First-principles data

Compound & Functional & Remark & log10(k_des/s⁻¹) at 200 °C & log10(k_des/s⁻¹) at 300 °C & log10(k_des/s⁻¹) at 400 °C \\
\hline
SiCl2_ads on molybdenum (111) & detailed balance with unit sticking on RPBE//rev-vdW-DF2 & the same calculation in rev-vdW-DF2 missed its lab check on binding energies; some starts fell apart, so it may be short-lived & -10.2 & -5.5 & -2.3 \\